First-principles data

When VNb4 (R-3m) (in the VMo4 lattice) is calculated with BLYP, the mean density of states in a window of roughly ±0.2 eV centred on EF is 1.515 states/eV per atom.

We ran DD-RSH-CAM on InAl2P3 (I-4m2) (at 4 GPa) and found that its calculated band-gap energy is 2.22 eV.

When AlB6N4P3 (R3m) (-1.5% biaxial strain in the (0001) plane) is calculated with HSE06, the total energy per atom referenced to zero strain is 7.118 meV per atom and the avg. in-plane stress (+ = tension) is -8.650 GPa.

We ran BLYP on Na2LiTaO4 (Cm) (remark: doubtful) and found that its electron band mass is 1.15 m₀.

When ScZr3 (Pmm2) is calculated with GGA-PBEsol (remark: without LO-TO splitting), the highest phonon wavenumber at q = 0 (without LO–TO splitting) is 206 1/cm.

When SnPbGe2Si8 (P1) (+1.2% (010) biaxial strain) is calculated with MN15, the calculated Eg (direct) is 2.124 eV.

When Hf5Sc3In (Fmm2) is calculated with MACE-MPA-0 (machine-learned potential), the enthalpy of formation is -0.03 eV/atom.

When Ag2ZrCl6 (R-3) (-2% biaxial strain in the (0001) plane) is calculated with PET-MAD-S 1.6+D3(BJ) (machine-learned potential) (remark: without LO-TO splitting), the highest phonon wavenumber at q = 0 (without LO–TO splitting) is 326 1/cm.